First-principles data

divanadium pentoxide in P4/nmm, No. 129 was studied in r²SCAN+rVV10, where its vertical energy spacing from the valence band edge to the next band below equals 1.24 eV, its smallest vertical gap to the next band up among states near the conduction band edge equals 0.91 eV, its smallest separation ΔE_min to the next band for near-edge hole states equals 0.86 eV and its mean conduction-band effective mass parallel to the layers equals 1.04 m0.